Formula, Space group, Case, Functional, Result
spinel manganese thiochromite, Fd3̄m, (311) surface, DFT (r2SCAN), surface energy γ 1.0 J/m²
Sc₂PdAg, Fm3̄m, -, "phonons alone in r²SCAN, at 300 K", electron MFP at 300 K from r²SCAN 5.1 nm